Computed values

According to r2SCAN + harmonic transition-state theory, migration of the argon interstitial in tetragonal IrO$_{2}$ (#136) (along [001], the fastest diffusion direction) (remark: not checked against measurements; the small cell strains the saddle, raising its energy; most of the impurity would be trapped at vacancies, so a measured diffusivity would be lower) has a log10 of the diffusion coefficient in m²/s at 100 °C of -9.9, a log10 of the diffusion coefficient in m²/s at 400 °C of -8.5, a log10 of the diffusion coefficient in m²/s at 800 °C of -7.8, a diffusion activation energy Q (from the slope of the Arrhenius plot at 400 °C) of 0.23 eV and a log₁₀[D₀/(m² s⁻¹)] at 400 °C of -6.7.